First-principles data

Within r2SCAN+U, BaNi2TiO6 (space group No. 1) (remark: the magnetic order is undecided) is found to have a highest magnetic moment on any atom of 1.70 Bohr magnetons and a saturation magnetic polarisation Js of 0.00 T.
Within r2SCAN, LiPbNdIrO6 (space group No. 7) (remark: 4f moments left out) is found to have a net magnetic moment μ of 0.00 μB/atom.
CsMn2TeF3 (space group No. 119) was studied in r2SCAN, where its net magnetic moment μ equals 0.00 μB/atom.
Within r2SCAN, Ta3Mo12Co (space group No. 221) is found to have a highest magnetic moment on any atom of 1.92 Bohr magnetons, a saturation magnetic polarisation Js of 0.00 T, a magnitude of the spin polarisation P at the Fermi energy of 0.00 % and an energy of the lowest non-ferromagnetic order relative to the ferromagnetic state of -10 meV per magnetic atom.
Within r2SCAN, MnAu6Zn (space group No. 107) is found to have a net magnetic moment μ of 0.00 μB/atom.
Within a photovoltaic cell's simulation (drift-diffusion, with HSE06's gap and AMSET on r2SCAN's bands), ZnGaAlAs2S (space group Pmn21) (light: 638, lifetime: 1, gap: HSE06, bands: semilocal) is found to have a ηPV (638 nm laser illumination) of 41.7 %, a PV cell open circuit voltage under laser light (λ = 638 nm) of 1.37 V, a zero-bias spectral responsivity (SR) at a laser wavelength of 638 nm of 433 mA/W and a J–V curve fill factor at a laser wavelength of 638 nm of 70 %.
Within HSE06, AlV2O4 (space group No. 141) is found to have an average altermagnetic spin splitting (HSE06) of 0.212 eV.
Mg3HfO5 (space group No. 14) was studied in r2SCAN, where its net magnetic moment μ equals 0.00 μB/atom.
perovskite MgGeO3 (space group Pnma) was studied in r2SCAN, where its ΔEf equals -2.25 eV/atom. In the lab, MgGeO3 (phase not stated) shows a formation enthalpy of -1208.3 kJ/mol (298 K).
Within B3LYP, Mg2TaN3 (space group Immm) is found to have a ΔEf of -1.22 eV/atom.
Cr2Nb5O4 (space group No. 139) (double counting: following, bands: r2scan, kelvin: 600) was studied in r2SCAN+DMFT at 600 K, paramagnetic, where its DMFT-calculated electronic gap of the paramagnet equals 0.0 eV, its DMFT mass enhancement equals 1.17, its DMFT Sommerfeld coefficient per mole of formula units equals 15.7 mJ/(mol K²), its DMFT persistent local moment equals 0.16 Bohr magnetons and its instantaneous local moment from dynamical mean-field theory equals 1.77 Bohr magnetons.
YRhZnSi (space group No. 63) (compare: mixture) was studied in BEEF-vdW, where its formation energy calculated with the BEEF-vdW functional equals -0.817 eV/atom, its BEEF-vdW ensemble standard deviation of the formation energy equals 0.075 eV/atom, its ensemble uncertainty of the reaction energy for formation from the competing phases equals 7 meV atom⁻¹ and its proportion of ensemble members predicting it to be more stable than the competing-phase mixture equals 0.00 %.